AMSET without the carriers' screening of phonons (r2SCAN's bands fitted to HSE06's, with spin-orbit coupling) run on LaInH6 in R-3, no. 148, temperature: 300, bands: hse06, carriers: holes, doping: 19 finished: 1/τ_POP (holes, pure crystal, 300 K) = 8.0 per ps
AMSET (r2SCAN's bands fitted to HSE06's, with spin-orbit coupling) run on TaHS2 in P63/mmc, no. 194, temperature: 300, bands: hse06, carriers: holes, doping: 19 finished: 1/τ_POP (holes, pure crystal, 300 K) = 9.8 per ps, S (AMSET, p = 10¹⁹ cm⁻³, T = 300 K) = 407 μV/K
AMSET (r2SCAN's bands fitted to HSE06's, with spin-orbit coupling) run on ZnIn2Se4 in I-4, no. 82, temperature: 300, bands: hse06, carriers: holes, doping: 19 finished: 1/τ_POP (holes, pure crystal, 300 K) = 76.7 per ps, S (AMSET, p = 10¹⁹ cm⁻³, T = 300 K) = 311 μV/K